r2SCAN run on SiO₂ on (001)-oriented Si (structure model 3), Si dangling bond (backed by three Si, a model of the Pb1 centre) near the interface, 1.0 Å into the Si from interface 1, total charge 0, reaction: Si-H → H in one of that atom's back bonds (remark: one path at one site in one model; only H's modes are counted, with one too many at the saddle; the same calculation in HSE06 missed its lab check) finished: zero-point correction to the forward barrier (with hydrogen) = -0.018 eV, zero-point correction to the forward barrier (with deuterium) = -0.013 eV, zero-point correction to the reverse barrier (with hydrogen) = -0.009 eV, zero-point correction to the reverse barrier (with deuterium) = -0.006 eV, zero-point correction to the reaction energy (with hydrogen) = -0.009 eV, zero-point correction to the reaction energy (with deuterium) = -0.006 eV
r²SCAN+rVV10 run on (Li, Ta)-codoped w-GaN with Li on 12.5% and Ta on 12.5% of cation sites, stress-free, one quasi-random Ga36Li6Ta6N48 cell finished: mean internal parameter u = 0.3940
transition-state theory with Eckart tunneling on ωB97M-V//ωB97X-D3(BJ) run on gas-phase protolysis MoH2(EtCp)2 + CH3OH → MoH2(CH3O)(EtCp) + EtCpH, EtCpH: 1-ethylcyclopentadiene (remark: this method missed its lab check on rates; part of the path wasn't followed, so the barrier may be higher) finished: log10 of the rate constant in cm³ molecule⁻¹ s⁻¹ (100 °C, high-pressure limit) = -38.5, log10 of the rate constant in cm³ molecule⁻¹ s⁻¹ (200 °C, high-pressure limit) = -33.7, log10 of the rate constant in cm³ molecule⁻¹ s⁻¹ (300 °C, high-pressure limit) = -30.5, log10 of the rate constant in cm³ molecule⁻¹ s⁻¹ (400 °C, high-pressure limit) = -28.2
r²SCAN+rVV10 run on chlorinated α-Al₂O₃(0001) with surface densities of 5.1 nm⁻² terminal Cl and 5.1 nm⁻² bridging OH, reaction O-H* + WF6 → O-WF5* + HF (first ligand exchange), 1.37 nm² cell (remark: this method missed its lab check on barriers; a higher saddle may lie on the way; a lower path may exist; other bonds change too) finished: activation barrier (from an intermediate) = 3.07 eV, transition-state energy (relative to the separated reactants) = 2.43 eV, reverse barrier (from an intermediate) = 2.50 eV, overall barrier (largest rise from any state to a later one, desorption included) = 3.07 eV
r²SCAN with semicore states run on amorphous Ga-Zn oxide (Ga:Zn = 1:2), O atom (bonded to 1 Ga and 3 Zn at 1.85 to 2.32 Å), defect-free, quenched sample 3 (remark: such values missed their lab check; a learned potential made the glass) finished: quadrupole coupling C_Q of ¹⁷O = -3.41 MHz
RPBE//rev-vdW-DF2 run on RhH(CO)₄* dissociation into RhH(CO)₃* and CO* on O-precovered Rh(111) (7.9 O/nm²), 1.01 nm² cell (remark: a ligand is bound by another atom than usual; the layer rearranges into a higher form than its reference, and a lower one may exist; an adsorbed state may be short-lived; it may split as it lands; the search may have missed a lower arrangement of the layer; no saddle, and the path may rise further; the reactant is unbound in this method, so this means little) finished: energy of the proposed path's top above the adsorbed reactant = 0.13 eV
r²SCAN+rVV10//rev-vdW-DF2 run on the reaction chd* → cyclo[CH2CHCHCHCHCH]* + H* on Mo(110) precovered with 2.9 (CH3)3CN per nm², 1.75 nm² cell, chd: 1,3-cyclohexadiene (remark: the same calculation in rev-vdW-DF2 missed its lab check on clean surfaces' barriers; the clean surface's cell may differ in width) finished: energy of the transition state less that on the clean surface, both relative to the gas = 1.33 eV
r2SCAN run on Ti substituting for Mo at the (112)[1-10] symmetric tilt grain boundary in C11b MoSi2, substituting on the most compressed Mo site, one solute atom per 0.82 nm² (remark: not checked against measurements) finished: segregation energy from a substitutional site in bulk MoSi2 (negative if bound) = -0.14 eV
PBEsol on rescaled r²SCAN geometries run on additional O atom in a-Hf₄₁Si₁₁N₄₈, mean over cells, without zero-point energy (remark: not checked against measurements; an unconverged hop may be higher; the glass itself settled at a saddle, which makes this unsure; for H in metallic glasses such barriers are mostly above the measured ones; a learned potential made the glass) finished: activation energy of permeation (per atom, from triplet O2 gas) = -2.46 eV
rev-vdW-DF2 run on Mg substituting for one N atom in the first atomic plane of the N-terminated (10-11) surface of TaN in the ε phase, Mg relaxes off the site (remark: this method missed its lab check on pure metals) finished: substitution energy (Mg taken from solid Mg, N returned to gaseous NH3 minus 3/2 H2) = 1.80 eV
r²SCAN + T-matrix and Boltzmann transport run on GaInO₄Zn (space group R3m), lanthanum substitutional on gallium (LaGa), ordered model, neutral, 1e20 defects/cm³ (remark: this method missed its lab check; the real, disordered material conducts heat much less well) finished: lattice thermal conductivity at 300 K (along c) = 13.7 W/(m K)
CCSD(T)//ωB97X-D3(BJ) run on homogeneous gas reaction in which Ti(CH₃)Cl₃ and SiH₂I₂ swap ligands to yield Ti(CH₃)Cl₂I and SiH₂ClI (remark: not checked against measurements; its basis overbinds saddles with such heavy atoms, so the barrier is probably too low) finished: activation enthalpy at 298 K (from separated reactants, singlet path) = 90.0 kJ/mol
RPBE//r²SCAN+rVV10 run on Ge(111), each top Ge atom capped by one H, after adsorption of 4.8 HCl nm⁻², reaction HCl(g) → HCl(surface, split or whole), 1.25 nm² cell (remark: r2SCAN+rVV10 missed its lab check on metals; a rebuilt layer, which a real surface needn't reach) finished: mean reaction energy (from zero up to this coverage) = -0.01 eV, mean reaction energy (from 3.2 per nm² up to this coverage) = -0.08 eV
HSE06 ΔSCF on r²SCAN geometries run on amorphous multicomponent oxide with In, Ga and Zn cations in a mole ratio of 1:3:6, Zn atom (with a share of the trapped electrons; neighbours O at 1.99, 2.05 and 2.11 Å; nearest metal Ga at 2.41 Å; 4.47 Å from the defect) at an O vacancy holding one H (charge -1; as H on metal; the missing O was bonded to 1 Ga and 3 Zn; nearest metals Ga at 1.8 Å, Zn at 2.0 Å, Zn at 2.0 Å, Zn at 2.6 Å and In at 3.3 Å) (remark: not checked against measurements; a learned potential made the glass; it may ionize in a larger cell; metals trap two of the electrons, and in HSE06 such forms are almost never as stable as charge +1; without the cell's charged background, about 0.2 eV higher per unit of positive charge) finished: core-level Zn 2p binding-energy shift (relative to its element's mean in the defect-free film) = -0.35 eV
r2SCAN run on Zr on Ta's site in amorphous Ta39Al14N47, mean over sites (remark: not checked against measurements; a learned potential made the glass) finished: substitution energy (against bulk Zr and bulk Ta) = -0.99 eV
optB88-vdW//rev-vdW-DF2 run on dissociation of adsorbed CH₃OH to adsorbed CH₃O and H on Ru(10-15) with 1.8 preadsorbed acetylacetonate ligands per nm², 1.69 nm² cell, acac: acetylacetonate (remark: the same calculation in rev-vdW-DF2 missed its lab check on clean surfaces' barriers; the barrier may be too high, as the path starts above the reactants' lowest state; the clean surface's cell may differ in width) finished: energy of the transition state less that on the clean surface, both relative to the gas = 0.31 eV
PBEsol on rescaled r²SCAN geometries run on SiTa₂ (space group I4/mcm), isolated 0.78 nm thick (101) slab, 12 atomic layers, both faces Ta-terminated and cut 0.34 Å above the next Si layer finished: density of states at the Fermi level = 0.879 states/(eV atom)
LDA on r²SCAN+rVV10 geometries run on orthorhombic (Pca2_1) Hf₀.₅Zr₀.₅O₂(001) ferroelectric capacitor with O-terminated RuO₂(100) electrodes at zero bias, 8 cation planes thick, ordered alloy, rutile RuO2 strained to fit the film, abrupt single-domain model, polarization counted from cubic fluorite, with 1 O added for each outermost cation at its top interface, at the bottom electrode (remark: the same calculation in r2SCAN+rVV10 missed its lab check; carriers spilled into the film in r2SCAN+rVV10, so barriers and fields reflect a pinned band edge, not the interface; sensitive to spin; includes any change in the interface's bonding) finished: change in the electron barrier on polarization switching (pointing away from the electrode minus toward it) = 1.42 eV
r2SCAN run on wurtzite BeO (space group P6₃mc), boron substitutional on beryllium (BBe), charge -3 finished: Bader charge of Be (one atom 3.0 Å from the defect's centre) = 1.72 e, Bader charge of Be (one atom 3.2 Å from the defect's centre) = 1.72 e, Bader charge of O (one atom 4.4 Å from the defect's centre) = -1.70 e, Bader charge of O (one atom 5.0 Å from the defect's centre) = -1.69 e
r2SCAN run on amorphous multicomponent oxide with In, Ga and Zn cations in a mole ratio of 10:1:1, In atom (bonded to 6 O; 2.14 Å from the defect) at an O vacancy (charge 0; the missing O was bonded to 3 In; nearest metals In at 2.1 Å, In at 2.2 Å, In at 2.8 Å, In at 3.6 Å and In at 3.6 Å) (remark: not checked against measurements; a learned potential made the glass; it may ionize in a larger cell; includes a lasting rearrangement of the glass; with the core hole its sign may differ) finished: initial-state In 1s binding-energy shift (relative to its element's mean in the defect-free film) = 0.09 eV, initial-state In 1s binding-energy shift (relative to the same atom without the defect) = 0.46 eV
HSE06 run on wurtzite GaN (space group P63mc), B on Ga's site next to interstitial Ga, charge 0, spin 1/2, about Cs symmetry, nucleus: N with 4 Ga at 1.94 to 1.95 Å, 3.74 Å from the atom with the most spin, mean of 2 alike finished: isotropic ¹⁴N hyperfine coupling a = 9.52 MHz, axial ¹⁴N hyperfine coupling b (A∥ = a + 2b) = 1.35 MHz, quadrupole coupling eQVzz/h of ¹⁴N = 0.47 MHz, field-gradient asymmetry η = 0.72, net spin on the atom (in its Voronoi cell) = 0.027 electrons, net s spin on the atom (in its PAW sphere) = 0.003 electrons
r²SCAN ΔSCF on HSE06 geometries run on amorphous Al2O3 on β-Ga2O3(-201), O atom (bonded to 2 Al at 1.78 to 1.83 Å and 1 Ga at 2.17 Å; 2.5 Å from the defect's centre; 0.9 Å into the amorphous Al2O3 from the interface) at an O vacancy (charge 0; 1.0 Å into the amorphous Al2O3 from the interface) in a stack (remark: atoms' shifts narrowly missed their lab check; one small model of the interface; the glass has partly ordered) finished: core-level O 1s binding-energy shift (relative to the same atom without the defect) = -0.15 eV
LAK on r²SCAN geometries run on amorphous Ga-Zn oxide (Ga:Zn = 1:5), O atom (bonded to 4 Zn at 1.97 to 2.09 Å), defect-free, quenched sample 3 (remark: such values missed their lab check; a learned potential made the glass) finished: quadrupole coupling C_Q of ¹⁷O = 2.18 MHz
RPBE//rev-vdW-DF2 run on elementary step CoH(PF₃)₄* → CoH(PF₃)₃* + PF₃* over the Si termination of CoSi₂(111) in the presence of preadsorbed cobalt (6.1 atoms/nm²), 1.49 nm² cell (remark: an adsorbed state may be short-lived; the program warned about an electronic state; no saddle, as the path falls straight to the products; further bonds break past the saddle; the reactant is unbound in this method, so this means little) finished: energy of the proposed path's top above the adsorbed reactant = 0.84 eV